Calculated properties

r2SCAN, harmonic run on LaAuO2 (lanthanum gold oxide) [No. 166] finished: lowest optical phonon at Γ (negative if imaginary) by r2SCAN = 82 cm⁻¹, highest phonon at Γ without the LO shift by r2SCAN = 637 cm⁻¹, lowest phonon among the waves that double the cell (negative if imaginary) by r2SCAN = -21 cm⁻¹, most imaginary phonon (negative, or 0 if there is none) by r2SCAN = -21 cm⁻¹, top of the phonon spectrum by r2SCAN = 654 cm⁻¹
r2SCAN run on Ti-Mn compound Ti3Mn [No. 71], (011) surface, nonmagnetic calculation finished: surface energy = 2.25 J/m²
r2SCAN run on Hf2Zn3 [Cmcm], (130) surface finished: surface energy = 1.88 J/m²
r2SCAN+rVV10 run on InGaSe3 [P61] finished: magnetic moment = 0.00 μB per atom
r2SCAN run on Pt-Au-Zn compound Pt6AuZn5 [No. 71] finished: magnetic moment = 0.00 μB per atom
r2SCAN run on double perovskite Sr2GdRuO6 finished: magnetic moment = 0.00 μB per atom
r2SCAN run on Suzuki phase Li6MgBr8 finished: formation energy = -1.73 eV per atom
r2SCAN run on LiSbTeO6 [No. 163] finished: density = 5.34 g/cm³, energy above competing phases = -5 meV/atom, cohesive energy = 4.04 eV/atom
r2SCAN+rVV10 run on NiAs-type IrSb finished: density = 13.44 g/cm³, energy above competing phases = 102 meV/atom, cohesive energy = 5.36 eV/atom, states at Fermi level = 0.44 per eV per atom
r2SCAN run on scheelite ThGeO4(001) surface finished: surface energy = 1.08 J/m²
Ziman's formula (on r2SCAN's electron-phonon coupling, with PBEsol's spin-orbit correction) run on RaNb7O9 (radium niobium oxide) [No. 123] finished: rise of the phonon-limited resistivity with temperature at 300 K = 0.412 % per K
r2SCAN run on Tc-Fe compound TcFe5 [No. 123] finished: magnetic moment = 2.10 μB per atom